Relaxed structures from a DFT study of Ti on Ga's site at the As core of the 30° Shockley partial in GaAs (F-43m)

They can include metastable forms and reference structures, such as a clean host or a free molecule. Learned potentials proposed many of the starting structures, and made any amorphous part.

The defect in the dipole's cell (As288Ga287Ti, charge -3, net moment 2 μB), relaxed in r2SCAN:
576
Lattice="21.4436 -19.6645 0.9696 20.3312 19.6645 -0.8532 0 0 16.0337" pbc="T T T"
As 12.491 9.399 -0.368
Ga 28.727 10.235 -0.277
As 17.185 6.117 -0.195
As 24.151 6.125 -0.153
Ga 19.503 6.932 -0.157
Ga 26.457 6.944 -0.203
As 19.485 9.389 -0.165
As 26.429 9.391 -0.203
Ga 14.823 10.209 -0.238
Ga 21.802 10.207 -0.154
As 14.851 12.673 -0.207
Ga 24.214 3.673 -0.103
As 21.806 12.66 -0.113
Ga 17.182 13.485 -0.129
Ga 24.12 13.483 -0.135
As 24.142 15.932 -0.051
Ga 15.139 0.358 0.034
As 17.242 15.941 -0.041
Ga 19.573 16.775 -0.008
As 12.905 -0.518 0.113
Ga 26.858 -2.857 0.233
Ga 12.998 -2.935 0.311
As 31.641 -3.582 0.393
Ga 10.734 -6.288 0.471
Ga 31.622 -6.066 0.492
As 10.754 -3.892 0.503
As 8.395 -7.003 0.613
Ga 6.114 -2.893 0.762
Ga 33.997 -2.804 0.862
As 6.119 -0.437 1
Ga 3.892 0.426 1.016
As 41.186 -0.426 1.11
Ga 38.91 0.412 1.165
As 4.221 2.875 1.227
As 34.159 -0.362 1.282
Ga 6.604 3.647 1.313
As 6.643 6.12 1.39
Ga 34.488 3.752 1.51
As 34.527 6.192 1.54
Ga 8.989 6.913 1.55
Ga 11.326 10.248 1.61
As 11.415 2.756 1.658
As 32.187 3 1.677
As 13.68 6.107 1.706
Ga 29.908 7.001 1.676
As 29.896 9.434 1.7
Ga 13.722 3.635 1.769
Ga 27.675 3.683 1.85
As 27.621 6.137 1.793
Ga 16.003 6.929 1.793
As 15.995 9.392 1.779
As 22.962 9.389 1.846
Ga 18.319 10.206 1.837
Ga 25.272 10.208 1.811
As 25.267 12.653 1.85
As 9.546 -0.659 1.941
As 18.43 2.851 1.889
As 25.379 2.858 1.907
Ga 20.735 3.667 1.908
As 20.678 6.121 1.855
Ga 22.988 6.938 1.851
As 18.335 12.664 1.877
Ga 20.655 13.485 1.901
As 23.22 -0.42 2.042
As 30.04 -0.404 1.953
Ga 18.594 0.4 2.04
Ga 25.516 0.405 2.005
As 20.698 15.939 1.987
Ga 23.015 16.774 1.976
As 16.32 -0.429 2.058
Ga 11.773 0.319 2.082
As 18.723 -16.789 2.215
Ga 21.041 -15.96 2.188
As 21.046 -3.688 2.184
Ga 16.421 -2.879 2.2
Ga 23.354 -2.872 2.187
As 21.108 -13.504 2.258
Ga 16.502 -12.669 2.315
Ga 23.434 -12.689 2.271
As 16.506 -10.221 2.336
As 23.453 -10.231 2.293
Ga 18.815 -9.406 2.291
Ga 25.781 -9.422 2.342
As 18.793 -6.956 2.27
As 25.77 -6.961 2.308
Ga 14.177 -6.181 2.346
Ga 21.103 -6.14 2.255
As 14.149 -3.745 2.302
As 28.05 -3.677 2.281
Ga 30.37 -2.818 2.318
Ga 28.093 -6.135 2.376
Ga 32.167 0.659 2.378
As 30.449 -10.266 2.479
Ga 11.891 -9.464 2.454
As 11.889 -7.043 2.465
As 32.79 -6.936 2.531
Ga 9.581 -3.043 2.479
Ga 7.242 -6.189 2.64
As 7.252 -3.758 2.716
Ga 35.131 -6.151 2.756
As 35.185 -3.692 2.845
Ga 37.541 -2.891 2.944
As 2.764 -0.427 2.994
Ga 7.482 0.33 2.957
Ga 0.504 0.418 3.045
As 37.777 -0.437 3.158
Ga 35.5 0.368 3.251
As 7.804 2.785 3.311
As 35.612 2.857 3.465
Ga 10.188 3.548 3.605
As 10.164 6.051 3.581
Ga 33.381 6.998 3.569
As 12.492 9.399 3.64
Ga 31.082 3.854 3.693
As 31.051 6.267 3.685
Ga 12.487 6.917 3.684
Ga 28.739 10.235 3.727
As 14.934 2.841 3.819
As 28.84 2.866 3.842
As 17.19 6.123 3.814
Ga 26.463 6.954 3.803
As 19.489 9.392 3.843
As 26.434 9.401 3.804
Ga 14.822 10.214 3.771
As 14.844 12.68 3.804
As 21.913 2.853 3.925
Ga 17.244 3.664 3.874
Ga 24.213 3.673 3.905
As 24.158 6.126 3.854
Ga 19.507 6.936 3.852
Ga 21.805 10.211 3.854
As 21.814 12.665 3.892
Ga 17.176 13.486 3.885
Ga 24.129 13.492 3.869
As 24.168 15.941 3.945
Ga 15.131 0.388 4.031
Ga 22.054 0.401 4.037
Ga 28.911 0.386 3.977
As 17.229 15.943 3.981
Ga 19.56 16.774 4.009
As 12.866 -0.45 4.14
As 19.765 -0.418 4.056
As 26.628 -0.418 4.052
As 22.178 -16.786 4.186
Ga 17.576 -15.964 4.238
Ga 24.521 -15.963 4.207
As 17.583 -3.692 4.213
As 24.532 -3.693 4.216
Ga 19.878 -2.87 4.179
Ga 26.847 -2.863 4.249
As 17.641 -13.506 4.303
As 24.588 -13.504 4.278
Ga 19.954 -12.686 4.271
As 19.969 -10.23 4.294
Ga 22.286 -9.414 4.293
As 15.335 -6.973 4.347
As 22.269 -6.959 4.269
Ga 17.633 -6.141 4.277
Ga 24.588 -6.147 4.294
Ga 12.962 -2.902 4.275
Ga 26.933 -12.713 4.355
As 13.051 -10.235 4.448
As 26.956 -10.24 4.359
Ga 15.354 -9.414 4.356
As 29.297 -6.936 4.405
As 31.656 -3.582 4.398
Ga 29.288 -9.415 4.457
Ga 10.724 -6.21 4.463
Ga 31.627 -6.068 4.497
As 10.704 -3.79 4.488
As 8.403 -6.994 4.618
Ga 6.148 -2.871 4.756
Ga 34.036 -2.844 4.856
Ga 32.25 0.654 4.862
As 6.262 -0.424 4.955
Ga 3.998 0.403 4.968
As 41.135 -0.426 5.154
Ga 38.855 0.412 5.217
As 4.243 2.862 5.224
As 34.37 -0.43 5.281
Ga 6.629 3.613 5.32
As 6.655 6.098 5.39
Ga 34.508 3.757 5.49
As 32.225 2.979 5.641
As 34.536 6.196 5.551
Ga 8.995 6.907 5.551
Ga 11.326 10.249 5.617
As 9.436 -0.586 5.718
As 11.416 2.775 5.689
As 13.684 6.116 5.717
Ga 29.904 7.019 5.716
As 29.894 9.452 5.724
Ga 13.721 3.645 5.789
Ga 27.668 3.692 5.828
As 27.619 6.146 5.802
Ga 16.007 6.935 5.802
As 15.999 9.396 5.785
Ga 18.324 10.209 5.844
Ga 25.276 10.218 5.819
As 30.239 -0.347 5.947
As 18.435 2.856 5.903
As 25.375 2.86 5.916
Ga 20.741 3.67 5.919
As 20.682 6.125 5.864
Ga 22.992 6.942 5.857
As 22.966 9.394 5.853
As 18.343 12.665 5.882
As 25.275 12.664 5.856
Ga 20.665 13.488 5.906
Ga 18.585 0.403 6.04
Ga 25.484 0.406 6.042
As 20.717 15.942 5.988
Ga 23.039 16.78 5.972
As 16.302 -0.42 6.056
As 23.199 -0.422 6.066
Ga 11.615 0.32 6.101
As 18.711 -16.789 6.229
Ga 21.032 -15.961 6.2
As 21.044 -3.689 6.199
Ga 16.404 -2.871 6.204
Ga 23.351 -2.873 6.2
As 21.105 -13.503 6.268
Ga 16.508 -12.667 6.324
Ga 23.43 -12.685 6.281
As 23.455 -10.226 6.301
Ga 18.817 -9.405 6.304
Ga 25.783 -9.415 6.347
As 18.793 -6.955 6.286
As 25.778 -6.952 6.313
Ga 14.162 -6.147 6.347
Ga 21.102 -6.141 6.267
As 14.117 -3.702 6.29
As 28.073 -3.656 6.284
Ga 30.398 -2.781 6.316
As 16.509 -10.222 6.352
Ga 28.104 -6.119 6.378
As 30.45 -10.269 6.483
Ga 11.883 -9.426 6.462
As 11.87 -6.995 6.463
As 32.787 -6.935 6.541
Ga 9.552 -2.864 6.489
Ga 7.249 -6.164 6.643
As 7.263 -3.735 6.723
Ga 35.127 -6.15 6.775
As 35.171 -3.689 6.881
Ga 37.523 -2.879 6.965
As 2.834 -0.421 6.962
Ga 7.623 0.316 7.039
Ga 0.564 0.415 7.028
As 37.694 -0.419 7.216
Ga 35.404 0.445 7.341
As 7.81 2.797 7.344
As 35.597 2.903 7.486
Ga 10.179 3.577 7.624
As 10.166 6.074 7.59
Ga 33.374 7.002 7.576
As 12.496 9.409 7.648
Ga 31.083 3.738 7.678
As 31.071 6.189 7.683
Ga 12.49 6.93 7.694
Ga 28.733 10.262 7.736
As 14.934 2.85 7.831
As 28.812 2.891 7.84
As 17.193 6.129 7.824
Ga 26.46 6.955 7.814
As 26.436 9.406 7.813
Ga 14.828 10.215 7.778
As 14.855 12.678 7.81
Ga 28.996 0.446 7.912
As 21.915 2.855 7.937
Ga 17.244 3.67 7.886
Ga 24.216 3.678 7.915
As 24.155 6.131 7.864
Ga 19.51 6.941 7.861
As 19.492 9.397 7.852
Ga 21.809 10.216 7.862
As 21.818 12.67 7.901
Ga 17.187 13.488 7.888
Ga 24.133 13.499 7.875
As 26.699 -0.406 8.03
Ga 15.112 0.396 8.033
As 17.25 15.943 7.978
As 24.172 15.948 7.955
Ga 19.584 16.775 8.01
As 12.842 -0.425 8.107
As 19.744 -0.417 8.065
Ga 22.034 0.401 8.052
As 22.192 -16.786 8.185
Ga 24.532 -15.965 8.199
As 17.565 -3.687 8.22
As 24.543 -3.686 8.222
Ga 19.864 -2.869 8.188
Ga 26.86 -2.856 8.25
Ga 17.579 -15.96 8.254
As 17.643 -13.503 8.316
As 24.593 -13.505 8.279
Ga 19.956 -12.685 8.282
Ga 26.936 -12.711 8.347
As 19.975 -10.229 8.303
Ga 22.291 -9.412 8.302
As 15.317 -6.958 8.35
As 22.276 -6.956 8.277
Ga 17.621 -6.137 8.286
Ga 24.596 -6.142 8.301
Ga 12.942 -2.872 8.286
As 26.956 -10.238 8.359
Ga 15.342 -9.404 8.362
As 29.293 -6.93 8.41
As 31.641 -3.582 8.409
As 13.034 -10.217 8.459
Ga 29.285 -9.406 8.454
Ga 10.712 -6.156 8.469
Ga 31.623 -6.065 8.506
As 10.676 -3.734 8.483
As 8.402 -6.972 8.624
Ga 6.153 -2.866 8.764
Ga 33.997 -2.805 8.88
As 6.267 -0.412 8.969
Ga 4.002 0.411 8.975
As 41.203 -0.426 9.143
Ga 38.923 0.411 9.193
As 4.239 2.872 9.228
As 34.156 -0.363 9.302
Ga 6.613 3.653 9.314
As 6.649 6.129 9.393
Ga 34.488 3.752 9.527
Ga 8.986 6.948 9.544
As 34.53 6.192 9.558
Ga 11.33 10.258 9.624
As 11.409 2.794 9.694
As 32.188 3 9.694
As 13.686 6.125 9.724
Ga 29.91 7.017 9.692
As 29.894 9.454 9.716
As 9.446 -0.548 9.819
Ga 13.715 3.656 9.798
As 27.624 6.146 9.809
Ga 16.009 6.94 9.813
As 16.002 9.402 9.796
Ga 25.276 10.22 9.827
As 18.432 2.857 9.912
As 25.382 2.861 9.924
Ga 20.738 3.671 9.927
Ga 27.677 3.69 9.866
As 20.681 6.126 9.873
Ga 22.991 6.944 9.868
As 22.967 9.396 9.862
Ga 18.326 10.215 9.853
As 18.345 12.672 9.894
As 25.274 12.666 9.864
Ga 20.668 13.493 9.915
As 30.04 -0.404 9.969
Ga 18.568 0.404 10.05
Ga 25.517 0.408 10.022
As 20.722 15.948 10.003
Ga 23.047 16.784 9.985
As 16.282 -0.413 10.064
As 23.221 -0.419 10.059
Ga 11.645 0.337 10.109
As 18.729 -16.79 10.233
Ga 21.047 -15.963 10.202
As 21.046 -3.687 10.201
Ga 16.388 -2.863 10.214
Ga 23.355 -2.871 10.204
As 21.113 -13.506 10.275
Ga 16.503 -12.667 10.333
Ga 23.438 -12.69 10.287
As 23.456 -10.231 10.309
Ga 18.816 -9.405 10.309
As 18.794 -6.954 10.287
As 25.772 -6.961 10.322
Ga 21.104 -6.139 10.272
As 14.098 -3.691 10.299
As 28.052 -3.677 10.297
Ga 30.371 -2.818 10.335
As 16.507 -10.219 10.353
Ga 25.783 -9.421 10.352
Ga 14.15 -6.133 10.355
Ga 28.095 -6.135 10.39
Ga 32.165 0.66 10.395
As 30.448 -10.24 10.484
Ga 11.87 -9.386 10.474
As 11.843 -6.939 10.488
As 32.793 -6.928 10.547
Ga 9.542 -2.838 10.509
Ga 7.248 -6.167 10.653
As 7.268 -3.738 10.727
Ga 35.135 -6.147 10.772
As 35.189 -3.689 10.862
Ga 37.546 -2.89 10.961
As 2.865 -0.416 10.992
Ga 7.589 0.388 11
Ga 0.576 0.413 11.057
As 37.779 -0.437 11.176
Ga 35.501 0.367 11.269
As 7.786 2.849 11.335
As 35.616 2.855 11.48
Ga 10.152 3.655 11.592
As 10.154 6.127 11.575
Ga 33.377 7.011 11.574
Ga 31.083 3.858 11.707
As 31.051 6.272 11.698
Ga 12.491 6.939 11.699
As 12.497 9.417 11.657
Ga 28.743 10.247 11.745
As 14.93 2.85 11.835
As 17.191 6.127 11.833
Ga 26.465 6.961 11.82
As 26.437 9.41 11.821
Ga 14.828 10.224 11.787
As 14.849 12.688 11.821
As 21.914 2.854 11.943
As 28.84 2.868 11.858
Ga 17.238 3.668 11.895
Ga 24.214 3.675 11.922
As 24.16 6.129 11.87
Ga 19.507 6.939 11.87
As 19.491 9.396 11.86
Ga 21.808 10.215 11.871
As 21.82 12.67 11.91
Ga 17.183 13.491 11.901
Ga 24.136 13.496 11.886
Ga 15.086 0.391 12.045
Ga 22.047 0.401 12.049
Ga 28.911 0.387 11.993
As 17.238 15.947 11.997
As 24.179 15.95 11.969
Ga 19.572 16.777 12.02
As 12.812 -0.406 12.139
As 19.753 -0.417 12.062
As 26.629 -0.419 12.068
As 22.193 -16.786 12.198
Ga 24.532 -15.967 12.207
As 17.571 -3.687 12.218
As 24.534 -3.694 12.231
Ga 19.868 -2.868 12.19
Ga 17.58 -15.965 12.253
As 17.645 -13.507 12.318
As 24.596 -13.506 12.292
Ga 19.958 -12.687 12.286
As 19.973 -10.231 12.309
Ga 22.29 -9.415 12.309
As 15.324 -6.957 12.345
As 22.272 -6.96 12.285
Ga 17.627 -6.136 12.287
Ga 24.591 -6.149 12.31
Ga 26.848 -2.864 12.266
Ga 12.943 -2.84 12.304
Ga 26.935 -12.7 12.357
As 13.044 -10.217 12.443
As 26.957 -10.231 12.372
Ga 15.35 -9.4 12.363
As 29.299 -6.932 12.422
As 31.656 -3.58 12.414
Ga 29.289 -9.409 12.472
Ga 10.684 -6.093 12.514
Ga 31.628 -6.065 12.514
As 8.398 -6.977 12.637
As 10.64 -3.634 12.553
Ga 6.171 -2.894 12.772
Ga 34.036 -2.843 12.872
Ga 32.248 0.656 12.877
As 6.355 -0.436 12.963
Ga 4.065 0.412 13.002
As 41.162 -0.423 13.153
Ga 38.873 0.413 13.224
As 4.245 2.874 13.24
As 34.367 -0.429 13.296
Ga 6.605 3.673 13.323
As 6.649 6.139 13.406
Ga 34.509 3.757 13.499
As 11.351 2.84 13.615
As 34.537 6.196 13.553
Ga 8.994 6.926 13.571
Ga 11.328 10.255 13.636
As 32.225 2.98 13.656
As 13.681 6.118 13.731
Ga 29.904 7.016 13.731
As 29.893 9.449 13.738
Ga 13.684 3.645 13.79
Ga 27.668 3.69 13.844
As 27.618 6.145 13.817
Ga 16.003 6.936 13.82
As 15.999 9.398 13.802
Ga 25.271 10.207 13.838
As 18.431 2.851 13.918
As 25.374 2.858 13.932
Ga 20.737 3.667 13.936
As 20.679 6.121 13.88
Ga 22.989 6.937 13.874
As 22.961 9.389 13.871
Ga 18.323 10.209 13.861
As 18.343 12.666 13.899
As 25.262 12.652 13.879
Ga 20.665 13.489 13.922
As 30.238 -0.347 13.964
As 20.716 15.943 14.006
Ga 23.037 16.781 13.993
As 16.296 -0.424 14.059
As 23.196 -0.424 14.077
Ga 18.577 0.398 14.05
Ga 25.481 0.404 14.056
As 18.719 -16.788 14.244
Ga 21.041 -15.962 14.213
As 21.042 -3.689 14.209
Ga 16.401 -2.873 14.215
Ga 23.35 -2.875 14.213
Ti 11.505 0.355 14.199
As 21.109 -13.505 14.283
Ga 16.508 -12.665 14.334
Ga 23.435 -12.687 14.295
As 23.457 -10.227 14.318
Ga 18.817 -9.405 14.315
As 18.792 -6.955 14.293
As 25.779 -6.953 14.331
Ga 21.101 -6.141 14.28
As 14.116 -3.707 14.295
As 28.074 -3.658 14.302
Ga 30.399 -2.781 14.334
As 16.509 -10.219 14.357
Ga 25.786 -9.416 14.365
Ga 14.164 -6.148 14.355
Ga 28.105 -6.121 14.399
As 30.45 -10.256 14.505
Ga 11.881 -9.43 14.46
As 11.87 -6.998 14.454
As 32.789 -6.93 14.56
Ga 7.237 -6.196 14.668
Ga 9.525 -2.953 14.685
Ga 35.129 -6.147 14.792
As 7.231 -3.767 14.764
As 35.172 -3.687 14.896
Ga 37.524 -2.877 14.978
As 2.847 -0.418 14.974
Ga 0.569 0.415 15.035
Ga 7.316 0.372 15.094
As 37.695 -0.417 15.218
As 7.748 2.818 15.341
As 9.482 -0.604 15.422
Ga 35.405 0.448 15.351
As 35.596 2.906 15.499
Ga 10.158 3.558 15.602
As 10.152 6.061 15.613
Ga 33.378 6.987 15.58
Ga 31.082 3.734 15.694
As 31.071 6.183 15.697
Ga 12.482 6.916 15.709
As 14.918 2.82 15.831
Ga 28.994 0.444 15.928
As 28.81 2.888 15.856
Ga 17.225 3.656 15.896
As 26.696 -0.408 16.045
As 21.913 2.85 15.952
As 19.746 -0.42 16.076
Ga 22.034 0.397 16.065
As 22.19 -16.786 16.205
Ga 24.528 -15.966 16.22
As 17.572 -3.693 16.227
As 24.541 -3.687 16.238
Ga 19.869 -2.871 16.2
Ga 17.579 -15.958 16.267
As 17.641 -13.501 16.328
As 24.593 -13.505 16.299
Ga 19.956 -12.684 16.295
As 19.972 -10.228 16.317
Ga 22.29 -9.412 16.318
As 22.274 -6.956 16.292
Ga 17.626 -6.142 16.297
Ga 24.594 -6.143 16.318
Ga 26.933 -12.705 16.374
As 26.955 -10.235 16.385
Ga 15.346 -9.414 16.371
As 15.325 -6.97 16.354
As 29.294 -6.934 16.433
As 13.04 -10.238 16.452
Ga 29.287 -9.412 16.483
